{"compound": "Si in place of Hf at the 180° domain wall on (110) in polar orthorhombic (Pca21) Hf0.5Zr0.5O2", "system": "with the tetragonal pattern reversed and the polar layers in register, cations ordered in planes that alternate along c, charge 0, defect at (0, 0, 0) of the non-polar parent's cell, one defect per 74 Å² of wall, wall moving with oxygen crossing the cation plane", "method": "r²SCAN on r²SCAN+rVV10 geometries", "remark": "not checked against measurements; depends on the cell's width", "overall energy barrier for the domain wall to pass the defect, easier direction [eV]": 0.864, "overall activation energy for the domain wall to cross the defect, harder direction [eV]": 1.092, "domain-wall propagation barrier in the absence of the defect, at equal wall area [eV]": 0.262}